DFT results

NbHf$_2$TiO$_8$ [Pmm2], Ta atom occupying a Hf lattice site (site 2 of 2), 1/4 substitution | SCAN+rVV10 | density of states within about 0.4 eV of the Fermi energy: 0.134 states/eV per atom
Tl$_2$FrCl$_3$ [I4/mmm] | r²SCAN | heat of formation: -1.5 eV atom⁻¹
Li$_2$HCl [R-3m], (11-20) facet, film thickness 11.6 Å | LDA (remark: doubtful: it includes the strain energy of another functional's geometry) | surface formation energy: 0.4 J/m^2
AlAu [P4/nmm], (110) facet, film thickness 10.0 Å | LDA | work function Φ: 4.8 eV
CoTi [Pnma] | r²SCAN | mean atomic volume: 13 Å^3/atom
AlB$_2$P$_2$As [I-4m2], (100) facet, film thickness 3.4 Å | HSE06 (remark: doubtful: it includes the strain energy of another functional's geometry) | surface formation energy: 0.8 J/m^2
Rh$_2$Mg$_2$Sr [P4/mbm], neutral antisite Sr on the Mg sublattice, 30-atom supercell, referenced to the pure elements | SevenNet-l3i5 (machine-learned potential) | energy of formation: 1.4 eV
Zr$_2$Hf$_2$CN [Cmmm], (100) facet, film thickness 11.3 Å | GGA-PBEsol | density of states within about 0.2 eV of the Fermi energy: 0.746 states/eV per atom
L21 AlCo$_2$Ti | PBEsol+DMFT | largest lasting magnetic moment of any d shell in the paramagnetic regime: 0.359 μ_B | instantaneous d-shell moment (maximum over sites): 1.583 μ_B
Li$_2$HOCl [P4mm] | r2SCAN+D3(BJ) | mean atomic volume: 11 Å^3/atom
Cd$_3$Mg$_2$S$_3$Te$_2$ [R3m] | SevenNet-l3i5 (machine-learned potential) | heat of formation: -0.8 eV atom⁻¹
CrIr5 [P4/mmm] | PET-OMat-S (machine-learned potential) (remark: without LO-TO splitting) | maximum zone-center phonon frequency (no LO-TO splitting): 257 cm^-1
Sn$_7$Ru$_2$La$_3$ [P2/m], neutral antisite Sn on the Ru sublattice, 24-atom supercell, referenced to the pure elements | PET-OMat-S (machine-learned potential) | energy of formation: 1.3 eV
wadsleyite (Mg$_2$SiO$_4$), As atom occupying a Si lattice site, 1/4 substitution | rSCAN (remark: doubtful: it includes the strain energy of another functional's geometry) | substitution energy: 6.5 eV
stannite Cu2HgSnSe4 [I-42m], Cr substituting for Cu, 1 in 8 | r²SCAN (remark: doubtful: the moment doesn't fit the electron count, so bands are partly filled on this k-mesh) | calculated occupied-unoccupied gap: 0.000 eV
Mo2SSeTe2 [C2/m], 2D slab, 1L | mBEEF | calculated energy gap: 1.4 eV
NiCu2Al [P4/mmm], Zn substituting for Al, 12.5% Zn | HSE06 | density of states within about 0.4 eV of the Fermi energy: 0.320 states/eV per atom
SnCu$_2$Cl$_6$ [R3], isolated sheet, 4-layer stack | HISS (remark: doubtful) | electron affinity χ: 4.5 eV
MnC4N6 [P4_2/mnm], B_C, 6.25% B doping | GGA-PBEsol (remark: not the ground state) | calculated occupied-unoccupied gap: 0.359 eV
Al$_6$CuLa$_2$Si$_4$ [R-3m] | r²SCAN | density of states within about 0.4 eV of the Fermi energy: 0.272 states/eV per atom
In2PAs [P3m1], neutral In vacancy, 36-atom cell, from the pure elements | TM (remark: doubtful: it includes the strain energy of another functional's geometry) | energy of formation: 1.6 eV
H2HgNCl [Pmma] | MACE-MPA-0+D3(BJ) (machine-learned potential) | heat of formation: -0.5 eV atom⁻¹
AgW$_5$ [Cmmm], (100) facet, film thickness 9.1 Å | GGA-PBEsol | surface formation energy: 2.8 J/m^2
La$_2$OSe$_2$ [Cmc2$_1$], (100) facet, film thickness 4.2 Å | GGA-PBEsol | VBM depth below vacuum: 5.8 eV